Q: What does HSE06 give for NbZrBaKO$_{6}$ (space group F$\bar{4}$3m) (on the lattice of KBaTiNbO6)?
A: The theoretical minimum direct band gap is 3.900 eV.

Task: estimate the PBE result for Pb$_{4}$CdSe$_{5}$ (space group I$\bar{4}$m2).
Answer: crystallographic density D$_{x}$ 5.759 g cm⁻³, mean distance to the closest neighbouring atom 2.904 angstrom, cell parameter a 4.717 angstrom, lattice parameter c 34.62 angstrom and ⟨d⟩ from the Pb site to its 4 NNs 2.978 angstrom